Computed values

Calculations on TiV3N2 [Imma] with mBEEF (remark: doubtful: it includes the strain energy of another functional's geometry) yield a ΔHf of -1.03 eV atom⁻¹.
With r2SCAN, we obtain for Ag2Ti2HfS6 [P-31m] a ΔHf of -1.25 eV atom⁻¹.
Calculations on GaAl2Sb3 [Cc] with r2SCAN+D4 (remark: doubtful: it includes the strain energy of another functional's geometry) yield a ΔHf of -0.22 eV atom⁻¹.
Calculations on rock-salt GaTe [Fm-3m] with MACE-MPA-0 (machine-learned potential) yield a ΔHf of -0.26 eV atom⁻¹. As measured, GaTe (C2/m) has a formation enthalpy of -78 kJ/mol (298 K, calorimetry).
With PBEsol, we obtain for Ba6In4O10TeSe [I4/mmm] a ΔHf of -2.13 eV atom⁻¹.
With PBEsol, we obtain for PtCu6 [R-3m] a ΔHf of -0.03 eV atom⁻¹.
With optB86b-vdW, we obtain for Sr2AgBi [Fm-3m] (remark: doubtful: it includes the strain energy of another functional's geometry) a ΔHf of -0.68 eV atom⁻¹.
Calculations on BaCa3Ge2 [Pmc21] with PET-OMAD-S (machine-learned potential) yield a ΔHf of -0.61 eV atom⁻¹.
Calculations on Ca8Pd3Au3Zn2 [Fmm2] with PBEsol yield a ΔHf of -0.61 eV atom⁻¹.
Calculations on Zn3Ga5 [R-3m] with r2SCAN+D3(BJ) (remark: doubtful: it includes the strain energy of another functional's geometry) yield a ΔHf of 0.09 eV atom⁻¹.
With SevenNet-0 (machine-learned potential), we obtain for ScZrSe3 [P-6c2] a ΔHf of -1.48 eV atom⁻¹.
With PBEsol, we obtain for LaYS2 [R-3m] a ΔHf of -2.21 eV atom⁻¹.
Calculations on MgIrAgIn [F-43m] with LDA (remark: doubtful: it includes the strain energy of another functional's geometry) yield a ΔHf of -0.22 eV atom⁻¹.
Calculations on Ca2YLu3O8 [Cm] with MACE-MPA-0 (machine-learned potential) yield a ΔHf of -3.55 eV atom⁻¹.
With PBEsol, we obtain for TaMoN [P4/nmm] a ΔHf of -0.90 eV atom⁻¹.
With PBEsol, we obtain for LaRh2O6 [P-31m] a ΔHf of -1.47 eV atom⁻¹.